DFT-r2SCAN predicts that tetragonal Li4CaN2 [I4_1/amd] (remark: or more) has a highest hole effective mass in any crystal direction of 50 mₑ.
DFT-r2SCAN predicts that trigonal Sr3HgTa2O9 [P-3m1] has a highest hole effective mass in any crystal direction of 0.98 mₑ, a vertical energy spacing from the valence band edge to the next band below of 0.10 eV, a smallest splitting between the lowest and next conduction bands near the conduction band minimum of 0.66 eV and a minimum splitting between the top two valence bands near the VBM of 0.00 eV.
DFT-r2SCAN gives rhombohedral ZnBe2N2 [R-3m] a highest hole effective mass in any crystal direction of 1.53 mₑ, a vertical energy spacing from the valence band edge to the next band below of 0.00 eV, a smallest splitting between the lowest and next conduction bands near the conduction band minimum of 4.54 eV and a minimum splitting between the top two valence bands near the VBM of 0.00 eV.
r²SCAN+rVV10 gives orthorhombic Rb3AgSn4 [Pmmn] (remark: or more) a highest hole effective mass in any crystal direction of 50 mₑ.
r²SCAN+rVV10 predicts that trigonal Si3As2PCl3 [P31m] has a highest hole effective mass in any crystal direction of 5.64 mₑ, a vertical energy spacing from the valence band edge to the next band below of 0.00 eV, a smallest splitting between the lowest and next conduction bands near the conduction band minimum of 0.33 eV, a minimum splitting between the top two valence bands near the VBM of 0.00 eV and a limited electron density-of-states effective mass of 1.79 mₑ.
DFT-r2SCAN gives orthorhombic KLi2Sb [Pmmn] a highest hole effective mass in any crystal direction of 8.884 mₑ, a vertical energy spacing from the valence band edge to the next band below of 0.52 eV and a heaviest directional mass among electrons and holes of 8.88 mₑ.
DFT-r2SCAN predicts that rhombohedral CaIn2P2 [R-3m] has a highest hole effective mass in any crystal direction of 0.81 mₑ, a vertical energy spacing from the valence band edge to the next band below of 1.04 eV, a smallest splitting between the lowest and next conduction bands near the conduction band minimum of 0.40 eV, a minimum splitting between the top two valence bands near the VBM of 0.95 eV and a heavier-carrier mean m* of 0.28 mₑ.
DFT-r2SCAN predicts that trigonal Tl2WO4 (thallium tungstate) [P-3m1] has a highest hole effective mass in any crystal direction of 3.12 mₑ, a vertical energy spacing from the valence band edge to the next band below of 0.84 eV, a smallest splitting between the lowest and next conduction bands near the conduction band minimum of 0.20 eV, a minimum splitting between the top two valence bands near the VBM of 0.41 eV, an energy of the lowest opposite-spin conduction state above the conduction band minimum of 0.00 eV and a splitting between the spin-up and spin-down valence band maxima of 0.00 eV.